InPd2SiSr(1 0 0) surface (space group #129), 8.7 Å slab by CHGNet 0.3.0 (machine-learned potential) → surface energy per unit area 0.52 J/m2
AgBa2Si(11-20) surface (space group #160), 9.1 Å slab by HSE (remark: doubtful: it includes the strain energy of another functional's geometry) → surface energy per unit area 0.52 J/m2
ordered Hg0.2Zn0.8Te(11-20) surface (space group #160), 4.4 Å slab by GGA-PBEsol → surface energy per unit area 0.23 J/m2
In2Pd(1 1 1) surface (space group #225), 7.3 Å slab by MACE-MPA-0 (machine-learned potential) → surface energy per unit area 0.61 J/m2
Au4Pt(1 0 1) surface (space group #87), 3.4 Å slab by GGA-PBEsol → surface energy per unit area 1.41 J/m2
SrRhSn (space group P4/nmm), (100) surface, 9.0 Å film by r2SCAN+SOC (remark: doubtful: it includes the strain energy of another functional's geometry) → surface energy per unit area 0.71 J/m2
AlGaInP3(0 1 0) surface (space group #9), 11.9 Å slab by r²SCAN → surface energy per unit area 0.91 J/m2
MgNiSc(0 0 1) surface (space group #63), 5.7 Å slab by r²SCAN → surface energy per unit area 1.37 J/m2
Co2CuTi3(10-10) surface (space group #164), 10.9 Å slab by SevenNet-0 (machine-learned potential) → surface energy per unit area 1.60 J/m2
CuGe2LaNi(1 0 0) surface (space group #129), 8.4 Å slab by vdW-DF2 (remark: doubtful: it includes the strain energy of another functional's geometry) → surface energy per unit area 0.86 J/m2
Ba2CaSeO6 (space group Fm-3m), (110) surface, 8.7 Å film by GGA-PBEsol → surface energy per unit area 1.23 J/m2
Ti2NbIn (space group Cmcm), (001) surface, 9.4 Å film by r²SCAN → surface energy per unit area 1.92 J/m2
Co5Cu2(1 0 0) surface (space group #71), 3.7 Å slab by SevenNet-0 (machine-learned potential) → surface energy per unit area 2.29 J/m2
Cs2H5N(0 1 0) surface (space group #8), 8.8 Å slab by BLYP+D3(BJ) → surface energy per unit area 0.25 J/m2
CuMnSe3Sr(1 1 0) surface (space group #63), 7.5 Å slab by HSE (remark: doubtful: it includes the strain energy of another functional's geometry) → surface energy per unit area 0.35 J/m2
CuMnSrTe3(0 1 0) surface (space group #11), 4.1 Å slab by r2SCAN+rVV10 (remark: doubtful: it includes the strain energy of another functional's geometry) → surface energy per unit area 0.38 J/m2